| crystal | symmetry | case | functional | result |
|---|---|---|---|---|
| trigonal Al₅BN₃As₃ | P3m1, no. 156 | point defect O_N (site 1 of 3), substituted fraction x = 1/12 | DFT-PBEsol | substitution energy -1.0 eV |
| tetragonal ordered YPt₂In₀.₅Ga₁.₅ | P4̄m2, no. 115 | neutral point defect Y_Ga (8-fold site), 30-atom supercell | DFT-HSE06 | average DOS within approximately ±0.4 eV of the Fermi level 0.400 states/eV per atom |